Computed values

## ZrTaW2C4 (010) (P2_1/m), 7.8 Å thick film
DFT (r2SCAN) results
specific surface energy: 3.07 J/m²

## HfPtPd2 (100) (I4/mmm), 5.9 Å thick film
HSE12s results
electron work function: 4.26 eV

## tetragonal scheelite BiVO4 (101), 14.0 Å thick film
DFT (r2SCAN) results
specific surface energy: 0.42 J/m²

## ZrTa2 (P63/mmc), (10-10) surface, 14.4 Å film
hybrid DFT (HSE06) results
electron work function: 3.87 eV

## CdZnTe2 (R3m), neutral Te vacancy defect (Vac_Te) (site 4 of 8), periodic cell with 48 atoms
hybrid DFT (HSE06) results
calculated largest spacing between adjacent energy levels near the Fermi level: 1.594 eV
calculated energy separation between the highest filled and lowest empty states: 1.594 eV

## ilmenite MgTiO3, Y atom occupying a Mg lattice site (Y_Mg), 1/8 substitution
HISS results
calculated largest spacing between adjacent energy levels near the Fermi level: 3.455 eV
calculated energy separation between the highest filled and lowest empty states: 2.796 eV
total magnetization of the cell: 1 μ_B
highest spin magnetic moment among all atomic sites: 0.739 μ_B
experiment: undoped MgTiO3 (geikielite, R-3): band gap = 3.7 eV

## Mg2Pd (I4/mcm), (100) surface, 9.5 Å film
hybrid DFT (HSE06) results
density of electronic states g(E) within roughly 0.2 eV on either side of the Fermi level: 0.350 states/eV per atom

## RhAu8 (I4/mmm)
DFT (PBEsol) results
elastic stiffness c33: 201.5 GPa
elastic stiffness c44: 30.86 GPa
ν_VRH: 0.443
polycrystalline P-wave velocity: 3.381 km s⁻¹
shear sound speed (polycrystalline): 1.082 km s⁻¹
Debye characteristic temperature from elastic data: 143.8 K

## In3AlN3As (Pm), P atom occupying an As lattice site (P_As), 1/4 substitution
DFT-LDA results
remark: doubtful: the cells may differ in a second way, such as a distortion that only some of them made, so their differences needn't come from the stated change
density of electronic states g(E) within roughly 0.4 eV on either side of the Fermi level: 0.066 states/eV per atom

## InGa2Al3P6 (100) (C2), 5.9 Å thick film
N12-SX results
remark: doubtful: it includes the strain energy of another functional's geometry
specific surface energy: 0.96 J/m²

## Yb6O6Se2S (P-31m)
hybrid DFT (HSE06) results
median energy of optical excitations: 8.675 eV
mixing energy relative to Yb2O2Se and Yb2O2S in the P-3m1 structure: 4.898 meV atom⁻¹

## ScO (R-3m), Ta atom occupying a Sc lattice site (Ta_Sc) (6-fold site), doped with 7.14% tantalum
hybrid DFT (HSE06) results
calculated energy separation between the highest filled and lowest empty states: 0.081 eV